Relaxed structures from a DFT study of S on Si's site next to interstitial O in Si (Fd-3m)

They can include metastable forms and reference structures, such as a clean host or a free molecule. Learned potentials proposed many of the starting structures, and made any amorphous part.

A periodic cell (OSSi255, charge +2), relaxed in r2SCAN:
257
Lattice="-10.8885 10.8885 10.8885 10.8885 -10.8885 10.8885 10.8885 10.8885 -10.8885" pbc="T T T"
Si 10.889 10.884 -10.876
Si 9.525 9.524 -9.52
Si 10.884 8.162 -8.163
Si 8.166 10.887 -8.162
Si 6.806 9.527 -6.803
Si 12.247 9.527 -6.805
Si 5.446 5.451 -5.442
Si 8.167 8.166 -5.444
Si 13.609 8.164 -5.447
Si 5.446 10.888 -5.442
Si 9.527 4.084 -4.082
Si 6.81 6.81 -4.08
Si 12.249 6.801 -4.089
Si 4.088 9.531 -4.078
Si 9.529 9.528 -4.085
Si 6.805 12.251 -4.083
Si 4.093 4.128 -4.04
Si 13.607 5.394 -2.773
Si 5.448 2.724 -2.721
Si 10.884 2.728 -2.716
Si 8.168 5.445 -2.721
Si 2.72 5.471 -2.698
Si 5.45 8.168 -2.716
Si 10.892 8.168 -2.725
Si 2.723 10.89 -2.722
Si 8.168 10.888 -2.723
Si 5.444 13.613 -2.725
Si 2.731 16.34 -2.729
Si 15.011 6.713 -1.456
Si 4.092 1.371 -1.35
Si 9.527 1.362 -1.361
Si 1.37 4.083 -1.356
Si 6.81 4.086 -1.359
Si 12.253 4.09 -1.354
Si 17.708 4.057 -1.376
Si 9.532 6.811 -1.362
Si 1.363 9.532 -1.36
Si 6.811 9.535 -1.355
Si 4.081 12.255 -1.365
Si 4.079 17.695 -1.358
Si 20.415 1.351 -1.348
Si 4.087 6.821 -1.345
Si 1.36 20.413 -1.344
Si 13.661 8.064 -0.136
Si 5.446 0.002 0.005
Si 16.327 0.002 0.005
Si 2.725 2.722 0.008
Si 8.169 2.725 0
Si 13.607 2.718 -0.001
Si 19.059 2.711 0.006
Si 0.006 5.438 0.002
Si 5.444 5.443 0.001
Si 16.353 5.41 -0.021
Si 10.885 5.465 0.014
Si 2.719 8.173 0.006
Si 8.169 8.156 0.006
Si 0.001 10.891 -0.001
Si 5.439 10.89 -0.002
Si 2.721 13.617 -0.007
Si -0.003 16.331 0.004
Si 14.983 4.07 1.349
Si 4.083 -1.358 1.364
Si 9.522 -1.358 1.356
Si 14.97 -1.362 1.362
Si 1.373 1.351 1.366
Si 6.809 1.366 1.363
Si 12.248 1.358 1.36
Si 17.694 1.356 1.365
Si -1.328 4.049 1.359
Si 4.086 4.086 1.366
Si 9.535 4.085 1.363
Si 1.364 6.804 1.363
Si 6.801 6.807 1.365
Si 12.315 6.823 1.351
Si -1.353 9.523 1.357
Si 4.079 9.53 1.36
Si 9.516 9.564 1.362
Si 1.359 12.254 1.356
Si 6.794 12.259 1.352
Si 4.078 14.975 1.358
Si 1.357 17.692 1.365
Si 5.438 -2.715 2.725
Si 10.887 -2.716 2.717
Si 16.334 -2.719 2.723
Si 2.728 -0.003 2.727
Si 8.166 0.002 2.721
Si 13.612 0 2.721
Si 0.019 2.703 2.728
Si 5.451 2.729 2.723
Si 10.887 2.717 2.721
Si 16.334 2.717 2.725
Si -2.671 5.394 2.726
Si 2.722 5.443 2.724
Si 13.618 5.423 2.715
Si 8.173 5.451 2.713
Si 10.849 8.14 2.678
Si 0.003 8.164 2.724
Si 5.434 8.163 2.721
Si -2.71 10.888 2.717
Si 2.717 10.886 2.716
Si 8.138 10.895 2.727
Si -0.001 13.612 2.719
Si 5.436 13.611 2.719
Si 2.72 16.332 2.722
Si 9.523 -4.071 4.077
Si 14.975 -4.076 4.087
Si 6.804 -1.356 4.081
Si 12.253 -1.36 4.08
Si -1.365 1.364 4.085
Si 4.088 1.366 4.085
Si 9.525 1.36 4.085
Si 14.972 1.358 4.084
Si 1.364 4.082 4.085
Si 6.812 4.091 4.091
Si 12.253 4.072 4.08
Si -1.355 6.801 4.083
Si 4.079 6.803 4.087
Si 9.531 6.806 4.113
Si 1.36 9.527 4.086
Si 6.788 9.525 4.084
Si -1.357 12.25 4.083
Si 4.078 12.239 4.071
Si 9.494 12.273 4.067
Si 1.359 14.97 4.08
Si 6.8 14.972 4.074
Si -1.369 17.687 4.084
Si 4.081 17.692 4.08
S 12.114 9.603 4.218
Si 8.169 -2.715 5.437
Si 13.615 -2.716 5.446
Si -0.003 0.002 5.444
Si 5.445 0.002 5.443
Si 10.894 0.001 5.438
Si -2.729 2.728 5.448
Si 2.725 2.723 5.445
Si 8.163 2.719 5.447
Si 13.611 2.717 5.445
Si 0.003 5.442 5.448
Si 5.439 5.442 5.447
Si 10.89 5.424 5.443
Si -2.72 8.168 5.441
Si 2.718 8.162 5.448
Si 8.145 8.167 5.447
Si -5.435 10.879 5.436
Si 0 10.89 5.447
Si 5.432 10.884 5.444
Si -2.721 13.609 5.441
Si 2.716 13.592 5.425
Si -0.004 16.331 5.441
Si 5.442 16.327 5.438
Si 10.878 -5.419 5.455
Si 8.149 13.619 5.465
Si 10.78 10.964 5.553
Si 9.527 -6.798 6.805
Si 6.818 -4.091 6.785
Si 12.256 -4.071 6.809
Si 4.087 -1.366 6.797
Si 9.538 -1.361 6.794
Si 1.361 1.362 6.801
Si 6.8 1.359 6.811
Si 12.247 1.36 6.807
Si -1.362 4.084 6.806
Si 4.081 4.079 6.811
Si 9.52 4.076 6.813
Si 14.969 4.085 6.798
Si -4.082 6.811 6.8
Si 1.36 6.799 6.813
Si 6.796 6.797 6.814
Si 12.219 6.806 6.802
Si -1.359 9.528 6.804
Si 4.076 9.524 6.808
Si 9.486 9.499 6.847
Si -6.807 9.564 6.816
Si -4.079 12.25 6.803
Si 6.792 12.24 6.806
Si 1.359 12.253 6.809
Si 4.085 14.937 6.772
Si 5.459 -2.735 8.138
Si 10.867 -8.158 8.183
Si 8.167 -5.444 8.166
Si 10.896 -2.715 8.163
Si 2.727 -0.001 8.154
Si 8.182 -0.002 8.15
Si 0.003 2.72 8.165
Si 5.437 2.719 8.176
Si 10.885 2.719 8.169
Si -2.723 5.445 8.165
Si 2.722 5.436 8.176
Si 8.162 5.44 8.171
Si -5.45 8.156 8.163
Si -0.001 8.166 8.165
Si 5.438 8.166 8.169
Si 10.886 8.167 8.188
Si -8.171 10.895 8.195
Si -2.721 10.888 8.164
Si 2.717 10.887 8.167
Si 8.146 10.898 8.187
Si 5.438 13.6 8.162
Si 9.547 -4.091 9.515
Si 1.385 -1.37 9.517
Si 6.838 -1.386 9.495
Si 4.077 1.345 9.535
Si -1.359 1.361 9.523
Si 9.521 1.359 9.532
Si -4.086 4.086 9.522
Si 1.356 4.072 9.539
Si 6.799 4.079 9.534
Si 12.242 4.091 9.52
Si -1.365 6.81 9.523
Si 4.079 6.802 9.531
Si 9.519 6.797 9.536
Si -4.09 9.535 9.521
Si 1.358 9.527 9.527
Si 6.794 9.52 9.538
Si 4.079 12.245 9.527
Si 5.487 -0.015 10.845
Si 8.195 -2.735 10.874
Si 0.008 -0.01 10.879
Si -2.724 2.724 10.884
Si 2.727 2.713 10.914
Si 8.156 2.719 10.895
Si -5.445 5.443 10.888
Si 5.442 5.445 10.89
Si -0.003 5.451 10.887
Si -8.165 8.163 10.898
Si -2.729 8.168 10.883
Si 2.721 8.169 10.887
Si 8.163 8.166 10.895
Si -0.002 10.888 10.886
Si 4.287 -1.625 12.045
Si 6.9 -4.176 12.21
Si -1.405 4.128 12.24
Si -4.1 6.821 12.246
Si 1.357 6.813 12.246
Si 6.797 1.345 12.256
Si 1.238 1.443 12.264
Si 4.074 4.093 12.258
Si 9.521 4.079 12.251
Si 6.801 6.802 12.254
O 3.215 -0.985 13.117
Si 5.58 -2.824 13.56
Si 5.419 2.713 13.606
Si -0.065 2.807 13.634
Si 8.157 5.436 13.611
Si -2.747 5.471 13.613
Si 2.719 5.461 13.613
Si 2.505 0.256 13.827
Si 4.092 -4.066 14.906
Si 6.816 -1.37 14.947
Si 6.798 -6.798 14.968
Si 1.349 4.122 14.984
Si 6.793 4.072 14.976
Si 4.068 1.442 15.094
Si 5.43 -5.424 16.336
Si 2.766 -2.749 16.371
Si 2.698 2.807 16.397
Si 1.377 1.384 17.727

A periodic cell (OSSi255, charge +1, net moment 1 μB), relaxed in r2SCAN:
257
Lattice="-10.8885 10.8885 10.8885 10.8885 -10.8885 10.8885 10.8885 10.8885 -10.8885" pbc="T T T"
Si 8.167 10.885 -8.165
Si 14.962 6.812 -6.81
Si 6.805 9.527 -6.804
Si 12.249 9.525 -6.807
Si 6.828 14.946 -6.803
Si 5.444 5.449 -5.442
Si 16.316 5.453 -5.449
Si 8.166 8.166 -5.444
Si 13.605 8.167 -5.446
Si 5.444 10.889 -5.445
Si 8.181 13.594 -5.441
Si 9.523 4.084 -4.082
Si 6.808 6.808 -4.08
Si 12.246 6.802 -4.087
Si 4.084 9.532 -4.082
Si 9.529 9.525 -4.085
Si 6.806 12.247 -4.084
Si 4.085 14.969 -4.085
Si 4.088 4.123 -4.045
Si 13.604 5.396 -2.768
Si 10.884 2.734 -2.71
Si 8.169 5.447 -2.718
Si 2.719 5.468 -2.7
Si 5.442 8.168 -2.722
Si 10.891 8.169 -2.721
Si 8.165 10.886 -2.726
Si 5.444 13.609 -2.724
Si 2.726 16.31 -2.702
Si 9.524 1.365 -1.362
Si 14.966 1.359 -1.36
Si 1.367 4.078 -1.362
Si 6.808 4.084 -1.36
Si 17.705 4.059 -1.374
Si 15.005 6.716 -1.449
Si 9.532 6.813 -1.355
Si 1.36 9.532 -1.36
Si 6.8 9.534 -1.364
Si 4.078 12.252 -1.364
Si 4.082 17.692 -1.359
Si 1.362 20.411 -1.356
Si 12.249 4.099 -1.344
Si 4.085 6.819 -1.347
Si 1.358 14.956 -1.346
Si 13.655 8.066 -0.128
Si 5.447 0.003 0
Si 10.885 0.003 -0.001
Si 16.33 0.001 0.001
Si 2.727 2.718 0
Si 8.17 2.731 0.002
Si 13.608 2.721 0.002
Si 19.06 2.71 0.003
Si 0.006 5.436 -0.002
Si 5.446 5.445 0.001
Si 16.351 5.412 -0.017
Si 10.893 5.481 0.032
Si 2.718 8.173 0.005
Si 8.156 8.166 -0.005
Si 5.434 10.889 -0.005
Si 2.719 13.601 0.009
Si 0.003 21.77 0.004
Si 9.491 9.574 1.341
Si 6.783 12.266 1.347
Si 4.082 -1.356 1.359
Si 9.531 -1.356 1.366
Si 14.971 -1.361 1.361
Si 1.374 1.35 1.36
Si 6.807 1.369 1.361
Si 12.247 1.362 1.361
Si 17.693 1.356 1.363
Si -1.329 4.05 1.357
Si 4.085 4.084 1.361
Si 9.536 4.092 1.367
Si 14.978 4.076 1.355
Si 1.361 6.803 1.361
Si 6.805 6.809 1.365
Si 12.305 6.852 1.38
Si -1.358 9.523 1.359
Si 4.078 9.529 1.361
Si 1.357 12.244 1.367
Si 4.074 14.976 1.359
Si 1.355 17.694 1.36
Si -1.363 20.412 1.362
Si 5.436 -2.712 2.723
Si 10.892 -2.715 2.723
Si 16.334 -2.72 2.72
Si 2.729 -0.002 2.724
Si 8.166 0.005 2.721
Si 13.611 0.002 2.721
Si 0.02 2.702 2.724
Si 5.454 2.734 2.723
Si 10.89 2.724 2.725
Si 16.336 2.718 2.725
Si -2.673 5.391 2.726
Si 2.722 5.443 2.721
Si 13.625 5.438 2.725
Si 8.187 5.466 2.721
Si 0 8.164 2.723
Si 5.436 8.164 2.72
Si 10.839 8.215 2.681
Si -2.717 10.886 2.721
Si 2.715 10.88 2.722
Si 8.127 10.909 2.719
Si -0.005 13.611 2.72
Si 5.429 13.617 2.72
Si 2.715 16.335 2.721
Si -0.006 19.05 2.723
Si 9.522 -4.069 4.079
Si 14.974 -4.077 4.085
Si 6.803 -1.354 4.081
Si 12.254 -1.358 4.083
Si -1.352 1.35 4.083
Si 4.089 1.368 4.083
Si 9.525 1.364 4.085
Si 14.971 1.36 4.083
Si 1.363 4.082 4.083
Si 6.819 4.098 4.088
Si 12.255 4.082 4.082
Si -1.359 6.802 4.082
Si 4.079 6.804 4.085
Si 9.549 6.832 4.108
Si 1.357 9.525 4.089
Si 6.789 9.53 4.081
S 11.986 9.733 4.112
Si 4.076 12.241 4.073
Si -1.362 12.25 4.083
Si 9.448 12.319 4.063
Si 1.356 14.972 4.08
Si 6.778 14.993 4.075
Si -1.372 17.686 4.082
Si 8.166 -2.713 5.438
Si 13.614 -2.716 5.445
Si 0.005 -0.006 5.444
Si 5.444 0.005 5.444
Si 10.891 0.003 5.44
Si 2.725 2.724 5.444
Si 8.165 2.724 5.449
Si 13.612 2.72 5.447
Si -5.418 5.421 5.446
Si 0.002 5.444 5.445
Si 5.442 5.444 5.446
Si 10.9 5.441 5.448
Si -2.724 8.167 5.443
Si 2.718 8.164 5.446
Si 8.149 8.172 5.445
Si -0.003 10.892 5.448
Si 5.432 10.887 5.444
Si -2.727 13.606 5.444
Si 2.713 13.594 5.426
Si -0.007 16.331 5.442
Si 10.876 -5.42 5.454
Si 10.736 11.004 5.498
Si 8.119 13.648 5.46
Si 9.522 -6.798 6.805
Si 6.813 -4.087 6.788
Si 12.254 -4.071 6.808
Si 4.085 -1.364 6.799
Si 9.533 -1.359 6.798
Si 1.363 1.361 6.801
Si 6.801 1.362 6.811
Si 12.245 1.363 6.806
Si -1.36 4.083 6.804
Si 4.082 4.081 6.809
Si 9.526 4.084 6.807
Si -4.081 6.805 6.804
Si 1.359 6.804 6.808
Si 6.799 6.801 6.81
Si 12.257 6.774 6.828
Si -6.78 9.524 6.836
Si -1.364 9.529 6.804
Si 4.076 9.525 6.807
Si 9.501 9.51 6.826
Si -4.091 12.242 6.796
Si 6.792 12.244 6.805
Si 1.356 12.256 6.812
Si 4.081 14.941 6.775
Si 5.454 -2.733 8.144
Si 10.871 -8.167 8.172
Si 8.165 -5.443 8.166
Si 10.893 -2.715 8.163
Si 2.726 0.001 8.158
Si 8.174 -0.002 8.157
Si 13.608 0.003 8.165
Si 0.003 2.724 8.161
Si 5.437 2.72 8.176
Si 10.884 2.721 8.172
Si -2.72 5.445 8.165
Si 2.721 5.445 8.167
Si 8.164 5.443 8.168
Si -5.425 8.161 8.187
Si -0.002 8.17 8.164
Si 5.439 8.167 8.168
Si 10.9 8.163 8.165
Si -8.169 10.881 8.168
Si -2.726 10.889 8.165
Si 2.717 10.889 8.167
Si 8.154 10.894 8.176
Si -5.443 13.61 8.165
Si 5.436 13.601 8.163
Si 9.544 -4.089 9.516
Si 1.382 -1.366 9.521
Si 6.827 -1.383 9.506
Si 4.075 1.349 9.537
Si -1.364 1.365 9.515
Si 9.518 1.36 9.532
Si -4.087 4.087 9.521
Si 1.358 4.085 9.526
Si 6.8 4.082 9.532
Si -1.363 6.812 9.524
Si 4.079 6.805 9.529
Si 9.528 6.803 9.524
Si -4.069 9.53 9.541
Si 1.357 9.53 9.527
Si 6.799 9.523 9.532
Si -6.804 12.249 9.524
Si 9.527 12.239 9.535
Si 8.19 -2.736 10.877
Si -0.001 0.002 10.873
Si 5.472 -0.016 10.862
Si 10.886 0.002 10.888
Si -2.727 2.727 10.882
Si 2.721 2.732 10.895
Si 8.152 2.719 10.897
Si -5.446 5.445 10.89
Si 5.441 5.445 10.89
Si 10.885 5.441 10.889
Si -0.002 5.455 10.884
Si -8.165 8.163 10.892
Si -2.714 8.17 10.898
Si 2.721 8.171 10.886
Si 8.167 8.164 10.888
Si 4.264 -1.621 12.072
Si 6.892 -4.171 12.217
Si 1.242 1.468 12.234
Si -1.408 4.135 12.236
Si 9.519 4.081 12.25
Si -4.099 6.824 12.246
Si 1.358 6.814 12.247
Si 6.803 6.804 12.249
Si 6.792 1.347 12.26
Si 4.074 4.091 12.257
O 3.17 -0.998 13.124
Si 5.569 -2.83 13.575
Si 5.404 2.701 13.614
Si -0.071 2.811 13.624
Si 8.151 5.433 13.611
Si -2.75 5.476 13.613
Si 2.718 5.459 13.613
Si 2.438 0.256 13.806
Si 4.142 -4.12 14.942
Si 6.808 -1.37 14.952
Si 1.344 4.12 14.98
Si 6.786 4.066 14.974
Si 4.034 1.419 15.076
Si 5.43 -0.019 16.325
Si 2.693 2.8 16.392
Si 2.902 -2.895 16.475
Si 1.363 1.369 17.703

A periodic cell (OSSi255), relaxed in r2SCAN:
257
Lattice="-10.8885 10.8885 10.8885 10.8885 -10.8885 10.8885 10.8885 10.8885 -10.8885" pbc="T T T"
Si 9.538 9.532 -9.529
Si 10.902 8.168 -8.168
Si 8.175 10.893 -8.17
Si 9.539 6.817 -6.802
Si 6.81 9.543 -6.8
Si 6.813 14.96 -6.801
Si 5.442 5.453 -5.442
Si 10.916 5.474 -5.44
Si 8.172 8.178 -5.446
Si 5.443 10.89 -5.44
Si 5.447 16.321 -5.446
Si 9.546 4.102 -4.089
Si 14.978 4.091 -4.081
Si 6.807 6.817 -4.091
Si 12.288 6.844 -4.076
Si 9.535 9.531 -4.081
Si 6.811 12.242 -4.085
Si 16.334 2.728 -2.718
Si 8.167 5.454 -2.736
Si 13.618 5.45 -2.717
Si 5.443 8.17 -2.724
Si 10.884 8.168 -2.712
Si 8.172 10.887 -2.717
Si 5.443 13.596 -2.734
Si 14.974 1.362 -1.361
Si 6.804 4.095 -1.389
Si 12.252 4.086 -1.363
Si 4.077 6.809 -1.37
Si 9.524 6.8 -1.362
Si 6.806 9.526 -1.359
Si 4.081 12.246 -1.361
Si 6.81 14.953 -1.386
Si 4.079 17.676 -1.396
Si 14.957 6.789 -1.317
Si 12.169 9.51 -1.27
Si 8.186 2.739 -0.056
Si 2.705 19.035 -0.056
Si 16.334 0 0
Si 2.723 2.721 -0.016
Si 13.612 2.723 0
Si 0 5.444 -0.001
Si 5.442 5.444 -0.015
Si 10.89 5.445 0
Si 16.333 5.434 0.027
Si 2.713 8.163 -0.005
Si 8.163 8.162 0.005
Si 13.595 8.163 0.034
Si 0.009 10.887 0.027
Si 5.443 10.886 0
Si 2.721 13.609 0
Si -0.001 16.331 0
Si 5.439 16.306 -0.044
Si 10.841 10.897 0.06
Si 1.362 1.362 1.343
Si 6.842 1.384 1.29
Si 4.082 4.082 1.343
Si 9.525 4.079 1.348
Si 1.365 17.696 1.348
Si 12.247 1.359 1.353
Si 17.698 1.364 1.357
Si -1.35 4.077 1.365
Si 14.969 4.072 1.376
Si 1.367 6.794 1.365
Si 6.801 6.795 1.359
Si 12.242 6.795 1.381
Si -1.353 9.523 1.383
Si 4.08 9.523 1.357
Si 9.496 9.521 1.396
Si 1.371 12.252 1.376
Si 6.806 12.251 1.357
Si -1.351 14.979 1.381
Si 4.085 14.974 1.353
Si 8.239 0.017 2.603
Si 10.877 -2.716 2.714
Si 16.33 -2.701 2.742
Si 2.721 -0.031 2.663
Si 13.606 -0.003 2.716
Si 0.02 2.716 2.724
Si 5.475 2.722 2.663
Si 10.881 2.719 2.716
Si 16.336 2.713 2.728
Si -2.71 5.432 2.731
Si 2.728 5.423 2.724
Si 8.164 5.43 2.72
Si 13.604 5.434 2.736
Si 0.012 8.154 2.731
Si 5.439 8.157 2.719
Si 10.878 8.16 2.736
Si -2.717 10.888 2.736
Si 2.731 10.885 2.728
Si 8.144 10.89 2.742
Si 0.01 13.616 2.736
Si 5.447 13.615 2.716
Si -2.716 16.342 2.736
Si 2.724 16.34 2.716
Si 6.669 -1.225 3.791
Si 4.315 1.129 3.942
O 5.509 -0.066 3.997
Si 14.966 -4.071 4.091
Si 9.427 -3.983 4.081
Si 1.375 -1.35 4.074
Si 12.241 -1.36 4.078
Si 9.522 1.343 4.066
Si -1.345 1.356 4.081
Si 14.968 1.352 4.082
Si 1.442 4.002 4.098
Si 6.794 4.068 4.074
Si 12.237 4.071 4.087
Si -1.33 6.774 4.091
Si 4.088 6.789 4.081
Si 9.515 6.793 4.087
Si 14.969 6.797 4.09
Si -4.078 9.521 4.091
Si 1.372 9.519 4.088
Si 6.789 9.522 4.088
Si 12.241 9.523 4.092
Si -1.353 12.252 4.09
Si 4.092 12.252 4.082
Si 9.515 12.254 4.091
Si -4.08 14.98 4.092
Si 1.372 14.983 4.087
Si 5.444 -5.435 5.442
Si 10.822 -5.378 5.434
Si 2.779 -2.676 5.43
Si 13.601 -2.714 5.448
Si 7.994 -2.55 5.397
Si 0.016 -0.002 5.45
Si 10.879 -0.001 5.442
Si 2.881 2.563 5.384
Si -2.709 2.711 5.444
Si 8.119 2.665 5.43
Si 13.603 2.709 5.44
Si 0.051 5.393 5.435
Si 5.445 5.427 5.45
Si 10.859 5.416 5.449
Si -2.704 8.148 5.439
Si 2.733 8.153 5.444
Si 8.155 8.16 5.442
Si 13.599 8.154 5.446
Si 0.011 10.885 5.443
Si 5.442 10.889 5.449
Si 10.879 10.89 5.446
Si -2.71 13.621 5.446
Si 2.734 13.618 5.44
S 4.93 0.514 6.523
Si 9.514 -6.785 6.802
Si 14.963 -6.797 6.8
Si 12.229 -4.07 6.802
Si 6.794 -4.046 6.786
Si 9.49 -1.35 6.786
Si 14.967 -1.358 6.807
Si 1.412 1.336 6.798
Si 12.241 1.355 6.807
Si 4.108 4.032 6.798
Si 9.488 4.044 6.812
Si -1.336 4.064 6.8
Si 14.969 4.068 6.795
Si -4.074 6.793 6.797
Si 1.38 6.78 6.8
Si 6.801 6.797 6.808
Si 12.23 6.787 6.8
Si -1.35 9.517 6.797
Si 4.09 9.521 6.803
Si 9.515 9.525 6.798
Si -4.078 12.253 6.799
Si 1.376 12.252 6.795
Si 6.801 12.253 6.807
Si 4.014 -1.41 7.027
Si 6.854 1.43 7.028
Si 13.603 5.427 8.148
Si -5.44 8.158 8.149
Si -2.714 10.884 8.149
Si 0.017 13.617 8.148
Si 10.88 -8.154 8.157
Si 8.156 -5.417 8.155
Si 13.598 -5.436 8.157
Si 5.469 -2.762 8.241
Si 10.861 -2.713 8.155
Si 8.205 -0.026 8.241
Si 13.604 -0.002 8.17
Si 0.034 2.703 8.155
Si 10.882 2.714 8.172
Si -2.708 5.427 8.15
Si 2.741 5.41 8.155
Si 8.164 5.448 8.177
Si 0.016 8.151 8.15
Si 5.446 8.161 8.171
Si 10.878 8.165 8.153
Si 2.736 10.889 8.155
Si 8.162 10.889 8.164
Si -5.448 13.613 8.153
Si 2.632 -0.016 8.305
Si 5.46 2.811 8.305
Si 6.803 -6.789 9.525
Si 12.246 -6.802 9.52
Si 9.522 -4.078 9.531
Si 12.233 -1.36 9.525
Si -1.351 1.361 9.527
Si 1.371 4.072 9.533
Si 12.246 4.08 9.525
Si -1.349 6.793 9.507
Si 4.082 6.795 9.527
Si 9.532 6.808 9.527
Si -4.08 9.524 9.506
Si 1.379 9.522 9.502
Si 6.807 9.526 9.53
Si 12.237 9.528 9.5
Si -6.804 12.247 9.514
Si -1.344 12.253 9.493
Si 6.807 -1.363 9.583
Si 4.07 1.373 9.58
Si 9.543 1.375 9.571
Si 6.822 4.163 9.619
Si 0.026 10.893 10.844
Si 8.169 -8.158 10.883
Si 8.174 -2.73 10.919
Si 5.436 0.008 10.924
Si -2.719 2.725 10.883
Si 2.714 2.73 10.932
Si 8.169 2.737 10.922
Si 0.004 5.44 10.882
Si 5.435 5.491 10.948
Si -2.713 8.156 10.852
Si 2.719 8.162 10.883
Si 8.171 8.169 10.893
Si -5.44 10.883 10.867
Si -4.069 6.76 12.181
Si -6.828 9.49 12.178
Si -1.316 9.512 12.181
Si 4.081 9.526 12.245
Si 6.81 -4.092 12.272
Si 4.077 -1.364 12.273
Si 1.347 1.366 12.28
Si 6.807 1.366 12.273
Si -1.361 4.088 12.25
Si 4.077 4.097 12.28
Si 1.355 6.804 12.25
Si 6.811 6.837 12.285
Si -5.462 8.093 13.491
Si 5.444 -2.728 13.624
Si 2.714 0.001 13.627
Si -0.014 2.733 13.626
Si 5.443 2.73 13.627
Si -2.729 5.455 13.603
Si 2.711 5.458 13.626
Si 4.07 1.374 14.981
Si -4.085 4.091 14.967
Si 1.318 4.126 14.981
Si -6.788 6.81 14.954
Si 5.441 0.003 16.332
Si -2.731 2.731 16.336
Si 2.696 2.748 16.33
Si 4.079 -1.367 17.687
Si 1.352 1.369 17.689
Si 2.719 0.003 19.042
Si -1.365 1.367 20.407
Si 0 0.002 21.762
